DFT results

one Cl atom replacing one O atom in a-InGaZnO4 at a reduced density of 5.24 g/cm³, original site bonds O–Ga 1.82 Å, O–Zn 1.90 Å, O–In 2.11 Å, EF = E_CBM, chemical potentials from ½Cl2 and ½O2 by r2SCAN (remark: a learned potential made the glass; not checked against measurements; one site in one model; in a larger cell the conduction band may take its electrons; the ion has left its site, so it's more like an interstitial near a neutral vacancy) → formation energy (charge -1) 2.11 eV
layered hexagonal phase of GaN containing magnesium at 8.33% and titanium at 8.33% of the cation sites, constrained to stay flat, zero external stress, random alloy modelled by one Ga40Mg4Ti4N48 SQS by r²SCAN+rVV10 (remark: not checked against measurements) → lattice constant a 3.339 Å, lattice constant c 4.605 Å
free pair of neutral krypton and technetium atoms, Kr → Tc (at rest), vs. E_lab, classical scattering on the repulsive part of V(r), lowest state found by scalar-relativistic r²SCAN (remark: not checked against measurements) → nuclear stopping cross section (at 186 eV) 441 eV Å², nuclear stopping cross section (at 557 eV) 836 eV Å², nuclear stopping cross section (at 1856 eV) 1500 eV Å², nuclear stopping cross section (at 5568 eV) 2350 eV Å²
free pair of neutral magnesium and iridium atoms, lowest potential curve found, separated-atom asymptote set to zero by scalar-relativistic ωB97M-V (remark: not checked against measurements) → interaction energy (0.6 Å apart) 744.3 eV, interaction energy (0.7 Å apart) 438.8 eV, interaction energy (0.8 Å apart) 270.7 eV
Rh3Te2 (space group Cmcm), r²SCAN meta-GGA geometry, axes labelled b, c, a from longest to shortest by HSE06 + Boltzmann transport with a constant mean free path (remark: not checked against measurements) → transverse orbital magnetoresistance Δρ/ρ (averaged over three axes, with field times mean free path at 100 T nm) 3.0 %, transverse orbital magnetoresistance Δρ/ρ (averaged over three axes, with field times mean free path at 1000 T nm) 51 %, longitudinal orbital magnetoresistance Δρ/ρ (averaged over three axes, with field times mean free path at 100 T nm) 1.8 %, longitudinal orbital magnetoresistance Δρ/ρ (averaged over three axes, with field times mean free path at 1000 T nm) 25 %
YAG (Y3Al5O12), Ru_i center, best-case growth conditions for incorporation, μ_Ru = 0 eV with the elemental standard state as zero by r²SCAN with HSE06 band edges (remark: a lower state may be missing; not checked against measurements) → formation energy with Fermi level at valence band top (charge +2) 0.26 eV, formation energy with Fermi level at valence band top (charge +1) 4.12 eV, formation energy with Fermi level at valence band top (charge 0) 8.19 eV, formation energy with Fermi level in mid gap 6.52 eV
product complex of the gas-phase ligand exchange Ir(acac)(CO)2 + AlI3 → IrI(CO)2 + Al(acac)I2, singlet; acac: acetylacetonate by ωB97M-V//ωB97X-D3(BJ) (remark: not checked against measurements) → enthalpy at 298 K relative to the separated reactants -199.0 kJ/mol
elementary step Si2H6* + I* → SiH3SiH2* + HI* on HfSi(210) with Si termination (b < c < a setting) by rev-vdW-DF2 (remark: not checked against measurements) → reaction energy (each species adsorbed separately) 0.79 eV
free pair of neutral gallium and osmium atoms, screened-to-unscreened ratio of the internuclear potential, for the lowest state found by scalar-relativistic r²SCAN (remark: not checked against measurements) → screening function (0.35 Å apart) 0.0843, screening function (0.4 Å apart) 0.0654, screening function (0.45 Å apart) 0.0517, screening function (0.5 Å apart) 0.0413, screening function (0.6 Å apart) 0.0260, screening function (0.7 Å apart) 0.0166
gas-phase dissociative electron attachment e⁻ + ZnHPh → ZnPh + H⁻ by r²SCAN-D4//ωB97X-D3(BJ) (remark: not checked against measurements) → thermochemical threshold energy at 0 K 2.61 eV
CH3N* → CH3* + N* on the Al-terminated θ-CuAl2(001) surface by harmonic transition-state theory on optB88-vdW//rev-vdW-DF2 (remark: the same calculation in rev-vdW-DF2 missed its lab check on barriers) → log10 of the forward rate constant in s⁻¹ (200 °C) -3.6, log10 of the forward rate constant in s⁻¹ (300 °C) -0.6, log10 of the forward rate constant in s⁻¹ (400 °C) 1.6, log10 of the backward rate constant in s⁻¹ (300 °C, per site at unit coverages) -4.2
cubic ZrO2 (111) slab model (space group P-43m, 5 cation layers, no substrate), at -1.5% biaxial strain, bare, held to its symmetry by one-shot HSE06 on r²SCAN+rVV10 orbitals and geometries (remark: not checked against measurements; keeps its phase only while its symmetry is held; the k-mesh can miss a band edge) → electron affinity (from the bulk band edge, polarization's positive face) 2.55 eV, electron affinity (from the bulk band edge, polarization's negative face) 2.63 eV